formula	case	theory	remark	substitution energy [eV]
β-InSe	Ir atom occupying a Se lattice site, 1/16 substitution	mBEEF	doubtful: it includes the strain energy of another functional's geometry	4.8
A15 PtMo3	Ag atom occupying a Pt lattice site, 1/8 substitution	r²SCAN+SOC	-	2.0